Calculated properties

PBEsol predicts that the (110) surface of Ni$_{2}$CuZn (Fm$\bar{3}$m) (6.1 Å film) (remark: doubtful) has a density of electronic states g(E) within roughly 0.2 eV on either side of the Fermi level of 0.737 states/eV per atom.
PBE+D3(BJ) gives a two-dimensional (2D) nanosheet of ReSTe (R3m) (1 layer) a density of electronic states g(E) within roughly 0.2 eV on either side of the Fermi level of 0.749 states/eV per atom.
PBEsol gives PtIn2 (Fm-3m) a density of electronic states g(E) within roughly 0.2 eV on either side of the Fermi level of 0.376 states/eV per atom and an average Fermi velocity of 11.48 10⁵ m/s.
PW91 predicts that the As2CaCoFe (100) surface (I-4m2, no. 119) (3.9 Å film) (remark: doubtful) has a density of electronic states g(E) within roughly 0.2 eV on either side of the Fermi level of 1.215 states/eV per atom.
PBE+D2 predicts that CuAl$_{6}$ (C2/m) has a density of electronic states g(E) within roughly 0.2 eV on either side of the Fermi level of 0.376 states/eV per atom.
PBE+D3(BJ) predicts that VOClBr (Imm2) has a density of electronic states g(E) within roughly 0.2 eV on either side of the Fermi level of 0.348 states/eV per atom, an average Fermi velocity of 1.381 10⁵ m/s, a spin polarization near the Fermi level of 99.96 % and a max. atomic spin moment m$_{s}$ of 1.059 μB.
PBEsol predicts that HfZrSe$_{2}$Te$_{2}$ (Pm) has a density of electronic states g(E) within roughly 0.2 eV on either side of the Fermi level of 0.215 states/eV per atom.
PBEsol+U gives a (100)-oriented film of TiNbO$_{4}$ (about 10 Å thick ({110} on the underlying tetragonal axes), with Se for the outermost O) a density of electronic states g(E) within roughly 0.2 eV on either side of the Fermi level of 0.323 states/eV per atom, a spin polarization near the Fermi level of -2.89 % and a max. atomic spin moment m$_{s}$ of 0.919 μB.
MS2 gives the (0001) surface of 2H-silver (7.1 Å film) a density of electronic states g(E) within roughly 0.2 eV on either side of the Fermi level of 0.308 states/eV per atom.
PBEsol gives the (11$\bar{2}$0) surface of WC-type zirconium monotelluride (3.8 Å film) a density of electronic states g(E) within roughly 0.2 eV on either side of the Fermi level of 1.445 states/eV per atom.
r2SCAN gives the (010) surface of NiCu2 (Immm) (10.6 Å film) a density of electronic states g(E) within roughly 0.2 eV on either side of the Fermi level of 0.705 states/eV per atom.
PW91 gives the (100) surface of Ag2CuSn (Pmn21) (9.2 Å film) a density of electronic states g(E) within roughly 0.2 eV on either side of the Fermi level of 0.268 states/eV per atom.
PBE gives the (110) surface of W (Im-3m) (4.5 Å film) a density of electronic states g(E) within roughly 0.2 eV on either side of the Fermi level of 1.009 states/eV per atom.
PBEsol predicts that the (110) surface of C11b CuZr$_{2}$ (4.5 Å film) has a density of electronic states g(E) within roughly 0.2 eV on either side of the Fermi level of 1.556 states/eV per atom.
optB88-vdW predicts that the (001) surface of cubic silicon diphosphide (5.7 Å film) has a density of electronic states g(E) within roughly 0.2 eV on either side of the Fermi level of 0.059 states/eV per atom.
optB88-vdW gives the (100) surface of RuVO$_{4}$ (Cmmm) (9.8 Å film) a density of electronic states g(E) within roughly 0.2 eV on either side of the Fermi level of 0.519 states/eV per atom.